DFT results

| Crystal | Case | Method | Remark | Result |
|---|---|---|---|---|
| isolated neutral Ar–Cr diatomic system | lowest electronic state found, head-on collision, by centre-of-mass energy | scalar-relativistic Hartree-Fock | not checked against measurements | distance of closest approach (at 1 eV) 2.303 Å; distance of closest approach (at 3 eV) 1.937 Å; distance of closest approach (at 10 eV) 1.598 Å; distance of closest approach (at 30 eV) 1.286 Å; distance of closest approach (at 100 eV) 0.949 Å; distance of closest approach (at 300 eV) 0.709 Å |
| isolated neutral Mn–Sn diatomic system | lowest electronic state found, head-on collision, by centre-of-mass energy | scalar-relativistic LDA | not checked against measurements | distance of closest approach (at 1000 eV) 0.610 Å; distance of closest approach (at 3000 eV) 0.4341 Å |
| isolated neutral Ne–Ge diatomic system | lowest electronic state found, head-on collision, by centre-of-mass energy | scalar-relativistic PBE0 | not checked against measurements | distance of closest approach (at 1000 eV) 0.4294 Å; distance of closest approach (at 3000 eV) 0.2818 Å |
| an isolated pair of neutral V and As atoms | lowest electronic state found, head-on collision, by centre-of-mass energy | scalar-relativistic PBE0 | not checked against measurements | distance of closest approach (at 1000 eV) 0.537 Å; distance of closest approach (at 3000 eV) 0.3775 Å |